{"formula": "SrAg2Bi4", "sg": "P-3m1", "xc": "r²SCAN", "mass density [g/cc]": 8.14, "cohesive energy [eV per atom]": 2.56, "DOS at E_F [per eV per atom]": 0.08}